Computed values

Crystal & Space group & Case & Functional & Remark & Result & expt. \\
\hline
(001)-oriented Bi6NbO8Cl7 surface & P21/m, monoclinic & - & band alignment in G0W0 (on r2SCAN's bands) & - & G0W0 ionization potential 8.57 eV; depth of the G0W0 conduction band minimum below the vacuum level at the most stable surface 5.26 eV & - \\
Ti4WO11 (titanium tungsten oxide) & P21/m, monoclinic & (100) slab & band alignment in G0W0 (on r2SCAN's bands) & - & G0W0 ionization potential 9.88 eV; depth of the G0W0 conduction band minimum below the vacuum level at the most stable surface 6.92 eV & - \\
(0001)-oriented CaPb2ZnTe2O12 surface & P-3, trigonal & - & band alignment in G0W0 (on r2SCAN's bands) & - & G0W0 ionization potential 9.56 eV; depth of the G0W0 conduction band minimum below the vacuum level at the most stable surface 6.47 eV & - \\
Ga3Al2O6(AsO4) & Pmn21 & (010) surface & band alignment in G0W0 (on r2SCAN's bands) & - & G0W0 ionization potential 10.76 eV; depth of the G0W0 conduction band minimum below the vacuum level at the most stable surface 4.48 eV & - \\
(001)-oriented ordered In0.5Ga2.5O4F surface & C2/m, monoclinic & - & band alignment in G0W0 (on r2SCAN's bands) & - & G0W0 ionization potential 10.56 eV; depth of the G0W0 conduction band minimum below the vacuum level at the most stable surface 6.12 eV & - \\
(110)-oriented ordered In0.5GaAl0.5O3 surface & C2/c, monoclinic & - & band alignment in G0W0 (on r2SCAN's bands) & about 0.6 eV more on a face of like energy & G0W0 ionization potential 8.60 eV & - \\
CaHg3Cd3O6(OH)Cl & C2/m & (001) surface & band alignment in G0W0 (on r2SCAN's bands) & - & G0W0 ionization potential 9.85 eV; depth of the G0W0 conduction band minimum below the vacuum level at the most stable surface 7.36 eV & - \\
(111)-oriented ordered K0.25Na0.75GaTe2 surface & P21, monoclinic & against: water & band alignment in G0W0 (on r2SCAN's bands) & from the mean of two faces 1.1 eV apart; about 0.5 eV more on a face of like energy & G0W0 ionization potential 6.09 eV; depth of the G0W0 quasiparticle conduction band edge below the vacuum level 3.29 eV; E(O2/H2O) − E_VBM (G0W0, pH 7) 0.84 eV & - \\
(100)-oriented B1 BaTe surface & - & atoms: as cut & band alignment in G0W0 (on r2SCAN's bands) & - & G0W0 ionization potential 5.34 eV; depth of the G0W0 quasiparticle conduction band edge below the vacuum level 2.32 eV & BaTe (cubic, Fm-3m): ionisation energy 4.8 eV (298 K, photoelectric threshold), electron affinity 1.43 eV (298 K) \\
CsNdTe2 & P63/mmc & (0001) surface & band alignment in G0W0 (on r2SCAN's bands) & about 2.9 eV more on a face of like energy; 4f levels left out & G0W0 ionization potential 2.48 eV; depth of the G0W0 conduction band minimum below the vacuum level at the most stable surface -0.15 eV & - \\
(10-1)-oriented La16Ga8AsN23 surface & P2, monoclinic & - & band alignment in G0W0 (on r2SCAN's bands) & from the mean of two faces 0.4 eV apart & G0W0 ionization potential 4.26 eV; depth of the G0W0 conduction band minimum below the vacuum level at the most stable surface 2.18 eV & - \\
(100)-oriented Ba2BeSiO2N2 surface & Cmc21, orthorhombic & - & band alignment in G0W0 (on r2SCAN's bands) & - & G0W0 ionization potential 4.78 eV; depth of the G0W0 quasiparticle conduction band edge below the vacuum level 0.36 eV & - \\